{"compound": "ZnInGaO4", "space_group": "R3m", "system": "Sb on Zn's site, ordered model, charge +2, 1 unpaired electron, no free-carrier scattering, 1e20 defects/cm³, averaged over directions", "method": "PBEsol (partly with r2SCAN force constants) + T-matrix and Boltzmann transport", "remark": "the same calculation in r2SCAN missed its lab check on dopants that give free carriers; leaves out scattering by the defect's spin or reorientation; the real, disordered material conducts heat much less well", "lattice thermal conductivity at 300 K with defect scattering from the mass difference only [W/m·K]": 20.4}
{"compound": "alpha-Ga2O3", "space_group": "R-3c", "system": "Zn on Ga's site, charge +1, 2 unpaired electrons, no free-carrier scattering, 1e20 defects/cm³", "method": "PBEsol (partly with r2SCAN force constants) + T-matrix and Boltzmann transport", "remark": "the same calculation in r2SCAN missed its lab check on dopants that give free carriers; the defect's scattering is probably a little low; leaves out scattering by the defect's spin or reorientation; the change in the bonds probably reaches beyond the atoms calculated; sensitive to a small gap between the defect's levels", "lattice thermal conductivity perpendicular to the c axis at 300 K [W/m·K]": 14.0, "c-axis lattice thermal conductivity κL at 300 K [W/m·K]": 14.3}
{"compound": "β-Si3N4", "system": "interstitial Fe atom (Fe_i), defect conc. 1E20/cm³, zero charge, 2 unpaired e⁻, directional avg.", "method": "HSE06 (partly with r2SCAN force constants) + T-matrix and Boltzmann transport", "remark": "the same calculation in r2SCAN missed its lab check; leaves out scattering by the defect's spin or reorientation; may not be converged in the phonon mesh; this method makes the pure crystal's conductivity far too high", "lattice thermal conductivity at 300 K with a boundary scattering length of 20 nm [W/m·K]": 21.2, "lattice thermal conductivity at 300 K with a boundary scattering length of 100 nm [W/m·K]": 48.3, "lattice thermal conductivity at 300 K with a boundary scattering length of 1000 nm [W/m·K]": 88.5}
{"compound": "4H-SiC", "system": "Ta-on-C substitution (TaC), polytype 4H, site C(k), defect charge +2, unpaired electrons: 1, Ta off-site after relaxation, defect density 1e20 cm^-3, scattering by free carriers excluded", "method": "HSE06 (partly with r2SCAN force constants) + T-matrix and Boltzmann transport", "remark": "the same calculation in r2SCAN missed its lab check on dopants that give free carriers; the defect's scattering is probably a little low; leaves out scattering by the defect's spin or reorientation; from a small supercell, whose images affect the defect strongly", "lattice thermal conductivity perpendicular to the c axis at 300 K [W/m·K]": 99.2, "c-axis lattice thermal conductivity κL at 300 K [W/m·K]": 94.8}
{"compound": "zinc telluride (ZnTe)", "system": "B-on-Zn substitution, defect charge +1, concentration 1e20 cm⁻³, carrier-phonon scattering not included", "method": "r2SCAN + T-matrix and Boltzmann transport", "remark": "this method missed its lab check on dopants that give free carriers", "lattice thermal conductivity at 300 K with defect scattering from the mass difference only [W/m·K]": 16.6}
{"compound": "wurtzite AlN", "space_group": "P63mc", "system": "interstitial Ni atom (Ni_i), q = +1, S = 1/2, no electron-phonon scattering, orientational average", "method": "PBEsol (partly with r2SCAN force constants) + T-matrix and Boltzmann transport", "remark": "the same calculation in r2SCAN missed its lab check on dopants that give free carriers; the defect's scattering is probably a little low; leaves out scattering by the defect's spin or reorientation; sensitive to a small gap between the defect's levels", "phonon thermal conductivity at 300 K and a defect density of 1 × 10¹⁷ cm⁻³ [W/m·K]": 311, "lattice thermal conductivity κL (300 K, 1e18 defects/cm³) [W/m·K]": 297, "κL at 300 K with 1 × 10¹⁹ defects/cm³ [W/m·K]": 233, "lattice thermal conductivity at 300 K for a defect concentration of 1 × 10²⁰ cm⁻³ [W/m·K]": 104, "κph (T = 300 K, n_def = 1 × 10²¹ cm⁻³) [W/m·K]": 28.2}